Calculated properties

Task: estimate the HISS result for interstitial H near the interface of Al2O3 on In0.5Ga0.5As(110) (0.2 Å into the amorphous Al2O3 from interface 2, the lower (110) face of In0.5Ga0.5As against Al2O3, bonded to 1 As at charge +1, bonded to 1 Al + 1 Ga at charge -1) (remark: one site in one model; one charge is only metastable; the H stays a proton, with its electrons on the stack's own atoms; the same calculation in HSE06 missed its lab check).
Answer: transition level above valence band of In0.5Ga0.5As (+1/0) 1.34 eV